Simulation summary

1. cubic RaF2 (111)/cubic Ge (111): r²SCAN+rVV10 ideal work of separation (W_sep) 0.543 J/m^2, shortest distance across the interface 1.89 Å, interface dipole barrier -1.42 eV
2. cubic Co2MnGe (110)/cubic CsPbBr3 (110): r²SCAN+rVV10 (remark: this method failed a lab check: work of separation) ideal work of separation (W_sep) 0.795 J/m^2
3. F-43m CuBr(110) on Cmcm Sr3Sn2O7(100), fit 2: r²SCAN+rVV10 ideal work of separation (W_sep) 0.505 J/m^2, shortest distance across the interface 1.87 Å, interface dipole barrier 2.18 eV
4. orthorhombic Ca3AsN (110)/cubic Si (111), fit 3: r²SCAN+rVV10 shortest distance across the interface 2.33 Å
5. tetragonal Sr2ZnN2 (001)/cubic SrTiO3 (110), fit 2: r²SCAN+rVV10 ideal work of separation (W_sep) 0.809 J/m^2, shortest distance across the interface 2.44 Å, interface dipole barrier -2.28 eV
6. tetragonal La8Bi5Te (No. 82): DFT-r2SCAN mass of Mg taken up in step 1 relative to initial sample mass 4.3 %
7. P2/c ZnWO4(110) on P3121 Te(10-10): r²SCAN+rVV10 ideal work of separation (W_sep) 0.307 J/m^2, shortest distance across the interface 2.73 Å, interface dipole barrier 1.01 eV
8. cubic Co2MnSi (211)/orthorhombic InSbS3 (001): r²SCAN+rVV10 shortest distance across the interface 2.08 Å, interface dipole barrier -1.84 eV
9. Pnnm CuSe2(010) on R-3 Zn2SiO4(11-20): r²SCAN+rVV10 with HSE06 band edges (remark: this method failed a lab check: a barrier's change between two metals on one substrate) n-type barrier height 2.02 eV, p-type barrier height 2.83 eV
10. I-42d CuGaSe2(101) on I-42d CuInSe2(101): r²SCAN+rVV10 with HSE06 band edges valence band discontinuity ΔE_v (positive if higher in the film) -0.0250 eV, conduction band discontinuity ΔE_c (positive if higher in the film) 0.597 eV
11. vertical GaS/arsenene heterostructure of monolayers: HSE06 with r²SCAN's spin-orbit shift calculated energy gap of the bottom layer 2.12 eV, calculated energy gap of the top layer 3.30 eV
12. hexagonal Ti (0001)/cubic Cu2O (111): r²SCAN+rVV10 shortest distance across the interface 1.91 Å, interface dipole barrier 0.124 eV
13. Pm-3m ZrIr3(111) on Fdd2 PtF4(010), fit 2: r²SCAN+rVV10 (remark: this method failed a lab check: work of separation) ideal work of separation (W_sep) 3.33 J/m^2
14. Fm-3m Pt(110) on P2/c LuTaO4(010): r²SCAN+rVV10 (remark: this method failed a lab check: work of separation) ideal work of separation (W_sep) 1.00 J/m^2
15. triclinic Cu27Ag13(1 1 0) (No. 1): DFT-r2SCAN surface energy σ 1.4 J/m^2
16. Fm-3m Ar(100) on C2/c SrSiO3(100), fit 2: r²SCAN+rVV10 with HSE06 band edges valence band discontinuity ΔE_v (positive if higher in the film) -4.36 eV, conduction band discontinuity ΔE_c (positive if higher in the film) -0.408 eV
17. tetragonal Bi2OS2 (001)/cubic CaTe (100) heterojunction: r²SCAN+rVV10 with HSE06 band edges valence band discontinuity ΔE_v (positive if higher in the film) -0.929 eV, conduction band discontinuity ΔE_c (positive if higher in the film) -2.01 eV
18. hexagonal CoSn (20-21)/cubic Al (111): r²SCAN+rVV10 ideal work of separation (W_sep) 2.42 J/m^2, shortest distance across the interface 2.34 Å, Φ(film) − Φ(substrate) 0.602 eV
19. rhombohedral KLaS2 (0001)/hexagonal MoSe2 (0001): r²SCAN+rVV10 ideal work of separation (W_sep) 0.211 J/m^2, shortest distance across the interface 3.29 Å, interface dipole barrier -1.38 eV
20. F-43m ZnS(100) on I-4 Cu2ZnSnS4(001), fit 2: r²SCAN+rVV10 ideal work of separation (W_sep) 1.63 J/m^2, shortest distance across the interface 2.24 Å
21. rhombohedral RbLuS2 (0001)/orthorhombic Ag3PS4 (100) heterojunction: r²SCAN+rVV10 with HSE06 band edges valence band discontinuity ΔE_v (positive if higher in the film) 2.06 eV, conduction band discontinuity ΔE_c (positive if higher in the film) 3.00 eV
22. cubic Li (110)/tetragonal MnIr (110): r²SCAN+rVV10 ideal work of separation (W_sep) 2.57 J/m^2, shortest distance across the interface 2.55 Å, Φ(film) − Φ(substrate) -1.75 eV
23. cubic Ta (110)/cubic K2O (111): r²SCAN+rVV10 shortest distance across the interface 3.67 Å, interface dipole barrier 2.87 eV
24. rhombohedral Bi4Se3 (0001)/tetragonal Cu2CdSnTe4 (101): r²SCAN+rVV10 shortest distance across the interface 2.96 Å, interface dipole barrier -0.484 eV